Simulation summary

Q: What does r2SCAN+rVV10 with HSE06 band edges give for the rhombohedral PdCoO2(0001)/cubic CaF2(111) interface (remark: this method failed a lab check: a barrier's change between two metals on one substrate)?
A: The electron barrier is 3.12 eV and the hole barrier is 6.37 eV.